Simulation summary

BiIn2LaSe4 [P2/m, no. 10], +2.4% (010) biaxial strain by SOGGA -> volume per atom 29.4 A^3/atom
BaSrTi2O6 [P4mm], +1.6% biaxial strain in the (001) plane by rigid-ion Morse (force field) -> volume per atom 12.6 A^3/atom
Sr12Si3GeO4 [Pm, no. 6], +3% strain applied along the [001] axis by PET-OMat-S (machine-learned potential) -> volume per atom 26.6 A^3/atom
ScGaB2N4 [I-4m2, no. 119] by PBEsol -> volume per atom 9.6 A^3/atom
magnesium selenide [R-3m, no. 166] by vdW-DF-cx -> volume per atom 29.8 A^3/atom
Zn2GePbP4 [I-4] by PBEsol -> volume per atom 21.6 A^3/atom
cadmium selenate [Pmn21, no. 31] by PBEsol -> volume per atom 13.6 A^3/atom
Al6RuCu5 [Cmmm, no. 65] by LDA -> volume per atom 12.6 A^3/atom